Relaxed structures from a DFT study of atomic H adsorbed on Al/Co-terminated CoAl(110) precovered with 7.7 Cl per nm²

They can include metastable forms and reference structures, such as a clean host or a free molecule. Learned potentials proposed many of the starting structures, and made any amorphous part.

A slab (Al32Cl7Co32H), relaxed in rev-vdW-DF2 with the first 32 atoms held:
72
Lattice="9.8332 0 0 -3.2777 9.2708 0 0 0 22.5" pbc="T T F"
Al 0 0 6
Co 2.458 0 6
Al 4.917 0 6
Co 7.375 0 6
Co -0.819 2.318 6
Al 1.639 2.318 6
Co 4.097 2.318 6
Al 6.555 2.318 6
Al -1.639 4.635 6
Co 0.819 4.635 6
Al 3.278 4.635 6
Co 5.736 4.635 6
Co -2.458 6.953 6
Al 0 6.953 6
Co 2.458 6.953 6
Al 4.917 6.953 6
Co 0.819 1.159 8.007
Al 3.278 1.159 8.007
Co 5.736 1.159 8.007
Al 8.194 1.159 8.007
Al 0 3.477 8.007
Co 2.458 3.477 8.007
Al 4.917 3.477 8.007
Co 7.375 3.477 8.007
Co -0.819 5.794 8.007
Al 1.639 5.794 8.007
Co 4.097 5.794 8.007
Al 6.555 5.794 8.007
Al -1.639 8.112 8.007
Co 0.819 8.112 8.007
Al 3.278 8.112 8.007
Co 5.736 8.112 8.007
Co -0.801 2.305 10.048
Al 1.642 2.317 9.99
Co 4.079 2.328 10.04
Al 6.555 2.322 9.995
Al 3.266 4.629 9.978
Co 5.739 4.633 10.008
Al 8.19 4.635 9.995
Al 0.004 6.949 9.987
Co 2.469 6.945 10.025
Al 4.919 6.966 9.978
Co 7.359 6.966 10.04
Al -3.275 9.268 9.99
Co -0.791 9.251 10.04
Al 1.644 9.268 9.987
Co 7.354 0.01 10.053
Co 0.803 4.652 10.053
Co 5.803 1.107 11.876
Co 0.813 1.163 11.875
Co 2.522 3.432 11.886
Co 7.355 3.49 11.899
Co -0.749 5.748 11.876
Co 4.147 5.758 11.854
Co 0.837 8.099 11.879
Co 5.799 8.066 11.886
Al 3.31 1.134 12.167
Al 8.222 1.136 12.18
Al 0.03 3.458 12.18
Al 4.936 3.478 12.157
Al 1.722 5.771 12.224
Al 6.56 5.776 12.158
Al 3.327 8.042 12.222
Al -1.605 8.09 12.166
H 3.583 6.155 13.201
Cl 1.637 0.577 13.966
Cl 4.99 1.794 13.954
Cl 8.211 2.882 13.964
Cl 1.695 4.026 13.984
Cl -1.671 6.28 13.955
Cl 1.496 7.629 14
Cl 4.959 8.645 13.984

A slab (Al32Cl7Co32H), relaxed in rev-vdW-DF2 with the first 32 atoms held:
72
Lattice="9.8332 0 0 -3.2777 9.2708 0 0 0 22.5" pbc="T T F"
Al 0 0 6
Co 2.458 0 6
Al 4.917 0 6
Co 7.375 0 6
Co -0.819 2.318 6
Al 1.639 2.318 6
Co 4.097 2.318 6
Al 6.555 2.318 6
Al -1.639 4.635 6
Co 0.819 4.635 6
Al 3.278 4.635 6
Co 5.736 4.635 6
Co -2.458 6.953 6
Al 0 6.953 6
Co 2.458 6.953 6
Al 4.917 6.953 6
Co 0.819 1.159 8.007
Al 3.278 1.159 8.007
Co 5.736 1.159 8.007
Al 8.194 1.159 8.007
Al 0 3.477 8.007
Co 2.458 3.477 8.007
Al 4.917 3.477 8.007
Co 7.375 3.477 8.007
Co -0.819 5.794 8.007
Al 1.639 5.794 8.007
Co 4.097 5.794 8.007
Al 6.555 5.794 8.007
Al -1.639 8.112 8.007
Co 0.819 8.112 8.007
Al 3.278 8.112 8.007
Co 5.736 8.112 8.007
Co 2.434 0.02 10.04
Al 1.65 2.328 10.027
Co 4.111 2.314 10.042
Al 6.552 2.311 9.983
Co 8.999 2.327 10.024
Al -1.63 4.628 9.984
Co 0.849 4.625 10.038
Al 3.288 4.642 10.016
Co 5.722 4.646 10.028
Co -2.448 6.943 10.006
Al 4.91 6.944 9.982
Al -0.011 6.957 9.989
Co 2.447 6.96 10.01
Al 1.627 9.267 9.993
Co 4.108 9.261 10.025
Al 6.542 9.27 10.004
Co 0.805 1.128 11.915
Co 5.679 1.166 11.882
Co 7.397 3.425 11.873
Co -0.873 5.804 11.889
Co 0.793 8.081 11.908
Co 5.675 8.054 11.9
Co 2.468 3.531 12.005
Co 4.074 5.874 12.004
Al -0.005 3.47 12.113
Al 4.936 3.489 12.114
Al 1.596 5.833 12.077
Al 6.6 5.755 12.07
Al -1.688 8.107 12.113
Al 3.21 8.142 12.096
Al 8.169 1.145 12.16
Al 3.266 1.16 12.178
H 3.037 4.898 12.851
Cl 5.277 6.791 13.823
Cl -0.061 5.027 13.941
Cl 6.264 0.307 13.968
Cl -0.184 1.278 14.011
Cl 6.459 3.693 13.956
Cl -0.235 8.352 13.975
Cl 2.987 2.536 14.064

A slab (Al32Cl7Co32H), relaxed in rev-vdW-DF2 with the first 32 atoms held:
72
Lattice="9.8332 0 0 -3.2777 9.2708 0 0 0 22.5" pbc="T T F"
Al 0 0 6
Co 2.458 0 6
Al 4.917 0 6
Co 7.375 0 6
Co -0.819 2.318 6
Al 1.639 2.318 6
Co 4.097 2.318 6
Al 6.555 2.318 6
Al -1.639 4.635 6
Co 0.819 4.635 6
Al 3.278 4.635 6
Co 5.736 4.635 6
Co -2.458 6.953 6
Al 0 6.953 6
Co 2.458 6.953 6
Al 4.917 6.953 6
Co 0.819 1.159 8.007
Al 3.278 1.159 8.007
Co 5.736 1.159 8.007
Al 8.194 1.159 8.007
Al 0 3.477 8.007
Co 2.458 3.477 8.007
Al 4.917 3.477 8.007
Co 7.375 3.477 8.007
Co -0.819 5.794 8.007
Al 1.639 5.794 8.007
Co 4.097 5.794 8.007
Al 6.555 5.794 8.007
Al -1.639 8.112 8.007
Co 0.819 8.112 8.007
Al 3.278 8.112 8.007
Co 5.736 8.112 8.007
Co 7.346 0.011 10.04
Al 9.824 0.007 9.984
Co -0.805 2.309 10.025
Al 1.642 2.324 9.982
Co 4.083 2.321 10.042
Al 6.545 2.308 10.027
Al -1.625 4.637 10.004
Co 0.809 4.645 10.025
Al 3.29 4.64 9.992
Co 5.761 4.615 10.04
Co 2.469 6.946 10.01
Al 4.928 6.949 9.989
Al 0.006 6.963 9.982
Co 7.365 6.964 10.007
Co -0.806 9.26 10.03
Al 1.628 9.264 10.016
Co 0.795 1.211 11.871
Co 2.515 3.467 11.879
Co 7.388 3.509 11.915
Co 4.123 5.825 11.908
Co -0.758 5.851 11.901
Co 5.789 8.102 11.89
Co 5.726 1.104 12.005
Co 0.841 8.031 12.004
Al 3.257 1.147 12.116
Al 8.198 1.165 12.117
Al 1.707 5.76 12.093
Al 6.602 5.799 12.114
Al 3.32 8.071 12.077
Al -1.685 8.151 12.077
Al 0.023 3.491 12.164
Al 4.928 3.474 12.178
H 1.886 9.002 12.848
Cl -0.353 7.108 13.826
Cl 4.979 8.877 13.944
Cl 1.73 0.926 13.954
Cl 8.368 3.345 14.012
Cl 1.923 4.313 13.966
Cl 5.142 5.549 13.975
Cl 5.195 2.092 14.065

A slab (Al32Cl7Co32H), relaxed in rev-vdW-DF2 with the first 32 atoms held:
72
Lattice="9.8332 0 0 -3.2777 9.2708 0 0 0 22.5" pbc="T T F"
Al 0 0 6
Co 2.458 0 6
Al 4.917 0 6
Co 7.375 0 6
Co -0.819 2.318 6
Al 1.639 2.318 6
Co 4.097 2.318 6
Al 6.555 2.318 6
Al -1.639 4.635 6
Co 0.819 4.635 6
Al 3.278 4.635 6
Co 5.736 4.635 6
Co -2.458 6.953 6
Al 0 6.953 6
Co 2.458 6.953 6
Al 4.917 6.953 6
Co 0.819 1.159 8.007
Al 3.278 1.159 8.007
Co 5.736 1.159 8.007
Al 8.194 1.159 8.007
Al 0 3.477 8.007
Co 2.458 3.477 8.007
Al 4.917 3.477 8.007
Co 7.375 3.477 8.007
Co -0.819 5.794 8.007
Al 1.639 5.794 8.007
Co 4.097 5.794 8.007
Al 6.555 5.794 8.007
Al -1.639 8.112 8.007
Co 0.819 8.112 8.007
Al 3.278 8.112 8.007
Co 5.736 8.112 8.007
Co 2.452 0.009 10.004
Al 1.631 2.314 9.989
Co 4.111 2.314 10.024
Al 6.548 2.315 9.996
Co 8.997 2.333 10.033
Al -1.636 4.639 10.011
Co 0.838 4.63 10.039
Al 3.275 4.632 9.979
Co 5.718 4.638 10.021
Al 4.925 6.943 9.997
Al 0.012 6.963 10.023
Co 2.449 6.957 10.032
Co 4.119 9.249 10.009
Al -3.278 9.27 10.001
Al 1.639 9.266 9.971
Co -2.454 6.958 10.067
Co 0.828 1.121 11.899
Co 5.674 1.127 11.876
Co 7.38 3.436 11.91
Co 2.398 3.509 11.867
Co 4.128 5.731 11.876
Co -0.826 5.819 11.929
Co 0.834 8.216 11.946
Co 5.704 8.13 11.979
Al 3.221 1.207 12.091
Al 8.166 1.176 12.082
Al 6.549 5.754 12.11
Al -1.584 8.131 12.117
Al 3.311 8.055 12.051
Al -0.011 3.48 12.182
Al 4.905 3.457 12.19
Al 1.633 5.815 12.196
H 4.765 8.747 13.041
Cl 2.005 9.12 13.779
Cl 6.778 7.371 13.942
Cl -0.118 1.65 13.958
Cl 3.108 2.721 13.958
Cl 6.501 3.725 14.02
Cl -0.095 5.228 14.027
Cl 3.308 6.097 13.975
